With r²SCAN, we obtain for Y4InN3 (yttrium indium nitride) [P6_3/mmc] an ε″ (interband, 0.5 eV) of 11, an ε″ (interband, 0.75 eV) of 9.2, an ε″ (interband, 1 eV) of 17, an ε″ (interband, 1.25 eV) of 23, an ε″ (interband, 1.5 eV) of 12 and an ε″ (interband, 2 eV) of 6.2.
Calculations on the Sr-Pd-In compound Sr2Pd5In4 [Fmmm] with r²SCAN yield an ε″ (interband, 0.5 eV) of 68, an ε″ (interband, 0.75 eV) of 73, an ε″ (interband, 1 eV) of 37, an ε″ (interband, 1.25 eV) of 22, an ε″ (interband, 1.5 eV) of 15 and an ε″ (interband, 2 eV) of 11.
With r²SCAN, we obtain for the Sc-Ni-Ga compound ScNiGa [Pnma] an ε″ (interband, 3 eV) of 11 and an ε″ (interband, 5 eV) of 9.2.
With r²SCAN, we obtain for the Nb-Pt-Zn compound NbPt12Zn3 [P4/mmm] an ε″ (interband, 3 eV) of 18 and an ε″ (interband, 5 eV) of 6.2.